Calculated properties

formula, functional, result
the gas-phase protolysis VCl4 + HN(CH3)2 → V(N(CH3)2)Cl3 + HCl, ωB97X-D3(BJ), V-Cl distance (reacting bond in the first reactant) 2.12 Å; V-Cl Mayer bond order (reacting bond in the first reactant) 1.20; Hirshfeld charge on the V in the first reactant 0.34 e; H-N distance (reacting bond in the second reactant) 1.01 Å; H-N Mayer bond order (reacting bond in the second reactant) 0.98
gas-phase ligand exchange between VCl₄ and Zn(C₂H₅)₂ to form V(C₂H₅)Cl₃ and Zn(C₂H₅)Cl, ωB97X-D3(BJ), V-Cl distance (reacting bond in the first reactant) 2.12 Å; V-Cl Mayer bond order (reacting bond in the first reactant) 1.20; Hirshfeld charge on the V in the first reactant 0.34 e; Zn-C distance (reacting bond in the second reactant) 1.96 Å; Zn-C Mayer bond order (reacting bond in the second reactant) 0.97; Hirshfeld charge on the Zn in the second reactant 0.48 e